formula, case, theory, remark, result
aqueous cleavage of the Ge-Ge bond of Ge(OGeH3)3-GeH3 (a cluster model of germanium under its native oxide) by F⁻, "plus 3 explicit H2O, etchant conc. 1 M, proceeding associatively", ωB97M-V/SMD//B3LYP-D4, "this method missed its lab check; no saddle was found, so a constrained structure stands in for it", electronic energy of the second transition state relative to the separated reactants (Ge-Ge breaks) 57.8 kJ/mol
Si–N bond cleavage by F⁻ in the silicon nitride cluster model SiF3-N(SiH3)2 in aqueous solution, "no added explicit waters, c(etchant) = 1 mol dm⁻³, via an associative pathway", ωB97M-V/SMD//B3LYP-D4, "this method missed its lab check; no saddle was found, so a constrained structure stands in for it; with so few waters the separated reactants lie too high, so the etchant seems too reactive", electronic energy of the second transition state relative to the separated reactants (Si-N breaks) 29.3 kJ/mol